First-principles data

Compound; Symmetry; Functional; E_f [eV atom⁻¹]; measured
KHS; Pmc21; GGA-PBEsol; -0.75; KHS (R-3m): formation enthalpy = -265.1 kJ/mol, or -0.91586 eV/atom (298 K)
MgHfZrAg; P4mm; MACE-MPA-0 (machine-learned potential); -0.12; -